Simulation summary

r²SCAN+rVV10 run on GeLiTe2 (0 0 1) surface [No. 10] finished: work function = 4.26 eV